We ran PET-MAD-S 1.6 (machine-learned potential) on Pd<sub>7</sub>Sn<sub>4</sub>Pb<sub>4</sub> (Pm) and found that its transverse speed of sound in a polycrystal is 1.543 km/s and its elastic Debye temperature is 186.6 K.